Simulation summary

Crystal  Case  Functional  Bond order between mercury and coordinated OH⁻ from Wiberg analysis
[Hg(OH)₂(H₂O)] in water  T-shaped, singlet  ωB97M-V/SMD//B3LYP-D4 with no outer waters  0.44